First-principles data

## a-InGaZnO (In:Ga:Zn = 2:1:1) with one O atom replaced by N, at an O site originally bonded to Ga at 1.86 Å, Ga at 1.90 Å, In at 2.05 Å
DD-PBE0 results
remark: a learned potential made the glass; not checked against measurements, and a related check on crystals missed; one site in one model
(+1/-1) defect level below the bottom of the conduction band: 1.06 eV
(+1/-1) defect level above the top of the valence band: 2.26 eV

## methyl-terminated amorphous SiO₂ with residual OH (2.8 Si-CH₃ and 1.4 OH per nm²), a model of SiOCH, tricarbonyl(cycloheptatriene)molybdenum adsorbed, 1.45 nm² cell, gas at 10 Pa
transition-state theory on rev-vdW-DF2//r2SCAN+rVV10 results
remark: not checked against measurements; one patch of a glass that a learned potential made; the slab may have a lower form
log10 of the equilibrium site occupancy (fraction of sites) by the intact molecule at 250 °C, neglecting reactions: -8.5

## free pair of neutral lithium and zirconium atoms, lowest electronic state found, relative to the separate atoms
scalar-relativistic Hartree-Fock results
remark: not checked against measurements
pair interaction energy at an interatomic distance of 0.35 Å: 772.6 eV
pair interaction energy at an interatomic distance of 0.4 Å: 558.9 eV
pair interaction energy at an interatomic distance of 0.45 Å: 409.1 eV
pair interaction energy at an interatomic distance of 0.5 Å: 304.5 eV
pair interaction energy at an interatomic distance of 0.6 Å: 178.4 eV
pair interaction energy at an interatomic distance of 0.7 Å: 111.9 eV

## 4H-SiC, titanium at an interstitial site (Tiᵢ), 4H polytype, charge +1, spin 3/2, about C3v symmetry, nucleus: Si with 4 C at 1.79 to 1.98 Å and 1 Ti at 2.22 Å, 2.22 Å from the atom with the most spin, mean of 3 alike
PBEsol on HSE06 geometries results
spin density integrated over the atom's Voronoi cell: 0.083 electrons

## Ca/Zr co-substituted wurtzite Al₀.₇₅Sc₀.₂₅N with cation-site fractions of 8.33% Ca and 8.33% Zr, stress-free, one quasi-random Al28Sc12Zr4Ca4N48 cell
r2SCAN+rVV10 results
√(C_33^D/ρ): 8.27 km s⁻¹

## the aqueous cleavage of the Si-Si bond of Si(OH)3-SiH3 (a cluster model of silicon) by H3PO4, 3 further explicit waters, etchant at 1 mol/L, associative path
ωB97M-V/SMD//B3LYP-D4 results
remark: this method missed its lab check
free energy of the pre-reaction complex with respect to the isolated reactants at 25 °C: 19.7 kJ mol⁻¹
Gibbs energy of the addition intermediate at 25 °C measured from the isolated reactants: 59.2 kJ mol⁻¹
ΔG(TS2) vs. separated reactants (Si–Si cleavage, 3 H transfers, 25 °C): 97.9 kJ mol⁻¹
G_rel of the product complex (25 °C, reference: infinitely separated reactants): -99.7 kJ mol⁻¹

## hydroxylated α-Al₂O₃(0001) with 15.3 bridging OH/nm², reaction OH* + EtSH → SEt* + H2O (surface group's replacement), 1.37 nm² cell
r2SCAN+rVV10 results
remark: not checked against measurements; a lower path may exist; the product isn't quite the equation's
activation barrier relative to the adsorbed state: 2.72 eV
transition-state energy relative to the separated reactants: 2.19 eV
reverse activation energy from the adsorbed products: 0.67 eV
max(E_j − E_i) over all states i and later states j of the reaction path, including the desorbed state: 3.06 eV

## acid hydrolysis of the Si–N bond in SiH₃-NHSiH₃ (a cluster model of H-rich nitride or polysilazane) by H₃O⁺ in aqueous solution, 3 further explicit waters, etchant at 1 mol/L, associative path
LC-ωPBE-D3(BJ)/SMD//B3LYP-D4 results
remark: this method missed its lab check; no saddle was found, so a constrained structure stands in for it
G(TS1) − G(separated reactants) for Si–O formation at 25 °C: 38.0 kJ mol⁻¹
ΔG(TS2, Si–N cleavage + H transfer) vs. separated reactants at 25 °C: 34.3 kJ mol⁻¹